Calculations on Ba2Zn4GaSi3 (barium zinc gallium silicide) (space group P-4m2, no. 115) with r2SCAN yield a CIE L* of 75, a CIE 1976 a* coordinate of 1, a CIELAB b* of -6 and a C* (CIELAB color) of 6.
With r2SCAN, we obtain for Mg3InSn (space group P21/m) a CIE L* of 93, a CIE 1976 a* coordinate of 0.00, a CIELAB b* of 0.00 and a C* (CIELAB color) of 0.00.
Calculations on Ag4Ge2Te5 (space group R-3m, no. 166) with r2SCAN+rVV10 yield a CIE L* of 80, a CIE 1976 a* coordinate of -3, a CIELAB b* of -3 and a C* (CIELAB color) of 4.
With r2SCAN, we obtain for intermetallic Ca8Pd2Al (space group C2/m, no. 12) a CIE L* of 83, a CIE 1976 a* coordinate of -3, a CIELAB b* of 10 and a C* (CIELAB color) of 10.
Calculations on intermetallic V3Pd (space group Cmmm, no. 65) with r2SCAN yield a CIE L* of 82, a CIE 1976 a* coordinate of 0.00, a CIELAB b* of 3 and a C* (CIELAB color) of 3.
Calculations on Zr5SnSb2 (zirconium tin antimonide) (space group I4/mcm, no. 140) with r2SCAN yield a CIE L* of 73, a CIE 1976 a* coordinate of 1, a CIELAB b* of 4 and a C* (CIELAB color) of 4.
Calculations on intermetallic ScMgPdAu (space group F-43m, no. 216) with r2SCAN yield a CIE L* of 76, a CIE 1976 a* coordinate of 11, a CIELAB b* of 12 and a C* (CIELAB color) of 16.
With r2SCAN, we obtain for intermetallic La3Pd3In2Sn (space group Amm2, no. 38) a CIE L* of 77, a CIE 1976 a* coordinate of -2, a CIELAB b* of 5 and a C* (CIELAB color) of 5.